DFT results

Formula; Case; Functional; Remark; Result
InP(110)/AlAs(110) heterointerface; -; r2SCAN+rVV10 with HSE06 band edges; -; barrier height for holes going from InP to AlAs 0.21 eV
film of crystalline Pt3Ta on a-HfSiO4, with 4.5 interfacial O atoms per nm²; -; r2SCAN with HSE06 band edges; "a learned potential made the glass; doubtful"; hole barrier height 3.114 eV
P42/nmc ZrO2(100) on R-3c LaAlO3(01-12); -; r2SCAN+rVV10; -; "W_sep 1.86 J m-2; shortest interfacial contact distance 1.98 Å; interface dipole potential 1.52 eV"
InAs0.75P0.25–In0.625Ga0.375As heterointerface grown on InAs0.75P0.25(110); -; HSE06 + spin-orbit coupling; -; "barrier height for electrons going from InAs0.75P0.25 to In0.625Ga0.375As -0.146 eV; barrier height for holes going from InAs0.75P0.25 to In0.625Ga0.375As -0.152 eV; calculated band gap of InAs0.75P0.25 0.544 eV; calculated band gap of In0.625Ga0.375As 0.246 eV"
N in place of Si at the interface of Al(001) on Si(001); 1.69×10¹⁴ per cm²; r2SCAN; "another sort of site lies lower; the contact is strongly strained; a lone dopant may differ; an idealized interface; this method failed its lab check"; ΔE (interstitial in Al bulk minus main interface site) 0.12 eV
BaSnO3–SrZr0.5Ge0.5O3 heterointerface grown on Ca0.5Pb0.5Hf0.25Sn0.75O3(001); -; a dielectric-dependent hybrid + spin-orbit coupling; this method failed a lab check: barrier for electrons; barrier height for electrons going from BaSnO3 to SrZr0.5Ge0.5O3 3.244 eV
ZrSi2(010)/CdTe(110); -; r2SCAN+rVV10; this method failed a lab check: work of separation; W_sep 1.40 J m-2
P-3m1 Mg(OH)2(0001) on P42/mnm RuO2(101); -; r2SCAN+rVV10; this method missed its lab check; film's out-of-plane static permittivity 4.20
I4/mmm MoSi2(001) on Cmmm Nb5B6(010); -; r2SCAN+rVV10; -; "W_sep 4.58 J m-2; shortest interfacial contact distance 2.32 Å; contact potential 0.52 eV"
Pm-3m HoRh(110) on R-3m KErS2(10-14); -; r2SCAN+rVV10; -; "shortest interfacial contact distance 2.42 Å; interface dipole potential 1.32 eV"
P63mc AlN(11-20) on R-3 CaSnO3(0001); -; r2SCAN+rVV10 with HSE06 band edges; -; "barrier height for holes going from AlN to CaSnO3 1.69 eV; barrier height for electrons going from CaSnO3 to AlN 2.53 eV"
h-BN monolayer in contact with NbS2; -; r2SCAN+rVV10; -; "work per unit area to rigidly separate the interface 0.284 J m-2; interfacial separation d_int 3.343 Å; contact work function 6.279 eV; vacuum level shift on adding the 2D layer -0.278 eV"